First-principles data

Task: estimate the DFT (r2SCAN) result for tetragonal LuPd2Si2 [I4/mmm] (after r2SCAN structural relaxation).
Answer: mean Fermi velocity 7.08 ×10⁵ m/s

Q: What does DFT (r2SCAN) give for orthorhombic Ba2Cu3P4 [Ibam] (geometry optimized at the r²SCAN level, axis convention c < a < b)?
A: The mean Fermi velocity is 5.02 ×10⁵ m/s.

Q: What does LAK give for Mo2CoB2 [Immm] (r2SCAN structure, axes a < b < c)?
A: The mean Fermi velocity is 3.85 ×10⁵ m/s.

Q: What does DFT (r2SCAN) give for cubic Ca3Ir4Si4 [I-43m] (after r2SCAN structural relaxation)?
A: The mean Fermi velocity is 3.26 ×10⁵ m/s.

Task: estimate the DFT (r2SCAN) result for tetragonal CaCu4P2 [P42/mnm] (after r2SCAN structural relaxation).
Answer: mean Fermi velocity 5.96 ×10⁵ m/s

Task: estimate the hybrid DFT (HSE06) result for orthorhombic ScCd7 [Cmcm] (r²SCAN geometry, a < c < b setting).
Answer: mean Fermi velocity 7.61 ×10⁵ m/s

Task: estimate the r²SCAN + SOC result for orthorhombic YPb2 [Cmcm] (geometry optimized at the r²SCAN level, axis convention c < a < b).
Answer: mean Fermi velocity 6.34 ×10⁵ m/s

Q: What does r²SCAN + SOC give for Mg5Ga2 [Ibam] (r2SCAN structure, axes c < a < b)?
A: The mean Fermi velocity is 8.28 ×10⁵ m/s.